Mg2SSe (Cm) by r²SCAN => mean distance from the Mg site to its 4 nearest neighbours 2.510 Å
ordered Cd0.2Mg0.8O (Cm) by PBEsol => mean distance from the Mg site to its 4 nearest neighbours 1.982 Å